When the (210) surface of La2TiO5 (space group Pnma) is calculated with r2SCAN, the E_surf is 0.66 J/m^2.
When tetragonal Pd₂GaO₆ (space group P4₂/mnm) is calculated with r2SCAN, the density is 6.72 g/cm³, the ΔE vs. competing phases is 78 meV per atom, the cohesive energy E_c is 3.92 eV/atom and the density of states at the Fermi level is 0.30 per eV per atom.
When a (001)-oriented monoclinic WReON₃H₂ surface (space group Pm) is calculated with r2SCAN+rVV10, the E_surf is 1.10 J/m^2.
We ran r2SCAN on tetragonal Sc₈Ag₄Ga₃Sn (space group P4/mmm) and found that its net magnetization is 0.00 μB/atom.
We ran r2SCAN on monoclinic Ta₁₁WB₆ (space group Cm) and found that its bulk modulus B_0 is 265 GPa.
When cubic SrAgAsS₃ (space group P2₁3) is calculated with r2SCAN, the ΔE_f is -0.96 eV/atom.
We ran G0W0 from r2SCAN on rhombohedral Li₂BiTaO₆ (space group R3) and found that its computed E_g^G₀W₀ is 3.30 eV.
We ran r2SCAN on orthorhombic TlGa₂N₃ (space group Cmc2₁) and found that its net magnetization is 0.00 μB/atom.
We ran HSE06 on monoclinic LaTaO₄ (space group P2₁) and found that its ΔE_f is -3.36 eV/atom.
We ran derived from HSE06, and from the study of self-trapping (r2SCAN, with the carrier's self-interaction removed), with any spin-orbit correction on LiTeOF5 (space group P1) and found that its computed energy gap, corrected for any spin-orbit coupling, minus the depth of the self-trapped hole (STH) state measured from the VBM is 1.67 eV.
When monoclinic Bi₈Ge₃O₁₈ (space group Cc) is calculated with r2SCAN, the ΔE_f is -1.47 eV/atom.
When triclinic Sc₃V₁₁C₁₂ (space group P-1) is calculated with r2SCAN, the net magnetization is 0.00 μB/atom.
When tetragonal Zn₁₄AuInS₁₆ (space group I-42m) is calculated with r2SCANh, the bandgap calculated with spin–orbit coupling (SOC) is 2.17 eV, the density is 4.49 g/cm³ and the ΔE vs. competing phases is 35 meV per atom.
We ran r2SCAN on a (113)-oriented orthorhombic La₄Cu₂Te₃ surface (space group Cmc2₁) and found that its E_surf is 0.81 J/m^2.
We ran r2SCAN+rVV10 on orthorhombic Rb₂CoSe₂ (space group Ibam) and found that its modulus of elasticity in shear is 9 GPa and its Young's modulus is 24 GPa.
When rhombohedral CdInSbTe (space group R3m) is calculated with HSE06+D3, the net magnetization is 0.00 μB/atom.
When a (110)-oriented cubic RhAl₂ surface (space group Fm-3m) is calculated with r2SCAN, the work function is 4.46 eV.
When a (001)-oriented monoclinic Mg₂Sc₃Hf₃N₈ surface (space group C2/m) is calculated with r2SCAN, the E_surf is 1.42 J/m^2.
When monoclinic SrLa₂Cu₂ZnTe₃Se₃ (space group Cm) is calculated with an optimally tuned hybrid (PBE-based, with a spin-orbit correction), the computed direct–fundamental bandgap difference (optimally tuned hybrid functional) is 0.50 eV.
When monoclinic Te₂O₅ (space group P2₁) is calculated with r2SCANh, the net magnetization is 0.00 μB/atom.
When CaPbZnGa2GeO8 (space group Pc) is calculated with r2SCAN, the density is 5.64 g/cm³, the ΔE vs. competing phases is 62 meV per atom and the cohesive energy E_c is 4.77 eV/atom.
We ran RPBE on the (011) surface of Ti3W2C4N (space group Pmma) and found that its ΔE_N (RPBE) is -0.65 eV.
We ran r2SCAN on orthorhombic UWC₂ (space group Pnma) and found that its ΔE_f is -0.38 eV/atom.
When TaBO4 (space group I41/amd) is calculated with r2SCAN, the self-trapped hole (STH) binding energy is 0.09 eV and the STH level depth is 1.01 eV.
When hexagonal CaMn₂O₄ (space group P-6) is calculated with r2SCAN+U, the bulk modulus B_0 is 114 GPa.
We ran r2SCAN on trigonal Pd₂PtAl₆ (space group P3m1) and found that its net magnetization is 0.00 μB/atom.
When a (0001)-oriented trigonal Th₂CH₂ surface (space group P-3m1) is calculated with PBEsol, the work function is 3.31 eV.
We ran r2SCAN on tetragonal Sc₄Ag₂GaAl (space group P4/mmm) and found that its net magnetization is 0.00 μB/atom.
When a neutral missing Ga atom in cubic La₃Ga₃V₂O₁₂ (space group Ia-3d) is calculated with r2SCAN, the net magnetic moment of the vacancy supercell relative to the pristine supercell is 0.99 μB.
We ran r2SCAN+rVV10 on B2 ScCu (spin-restricted) and found that its density is 5.37 g/cm³, its cohesive energy E_c is 4.43 eV/atom and its density of states at the Fermi level is 0.61 per eV per atom.
When tetragonal RbAlTe₂ (space group I4/mcm) is calculated with r2SCAN+rVV10, the surface energy weighted by Wulff facet area fractions is 0.34 J/m^2, the Wulff area fraction of the main facet family is 35 %, the flatness of the Wulff polyhedron is 1, the elongation of the crystal's equilibrium form is 1.63, the sphericity Ψ of the equilibrium particle shape is 0.93 and the energy of formation of a 5 nm nanocrystal is -0.872 eV/atom.
When YAlO3 (space group Pbcm) is calculated with r2SCAN (remark: without LO-TO splitting), the highest-frequency Γ mode without LO–TO splitting is 762 cm-1.